DFT results

Our DFT code (PBE) with saddles run on Cu–0.15 at.% Zr alloy (120 nm grain size, Σ5(310) GBs) finished: activation energy of the metal in the covered boundary = 1.35 eV, solute left in the grains = 0.054 at%, segregation energy = -1.63 eV, log10 of the lifetime in hours = 6.38
Our DFT code (PBE) with saddles run on Cu(0.23% Zr) alloy with 30 nm grains separated by Σ5(100) twist boundaries finished: activation energy of the metal in the covered boundary = 1.07 eV, solute left in the grains = 0.000 at%, segregation energy = -0.913 eV, log10 of the lifetime in hours = 3.53
VASP (PBEsol) with Borisov's relation run on Al–0.15 at.% Ca alloy (200 nm grain size, Σ5(310) GBs) finished: activation energy of the metal in the covered boundary = 1.31 eV, solute left in the grains = 0.086 at%, segregation energy = -1.36 eV, log10 of the lifetime in hours = 3.61